compound & space group & method & max. k_t² [%] & maximum d$_{33}$ over all orientations [pC/N] & e$_{33}$,max [C/m2] & max. g$_{33}$ over all orientations [mV m/N] & d$_h$ [pC/N] & largest shear piezoelectric strain coefficient in any orientation [pC/N] \\
\hline
KBi$_3$O$_6$ & No. 146 & r2SCAN & 38.9 & 42.8 & 2.37 & 165.7 & 42.1 & 35.4 \\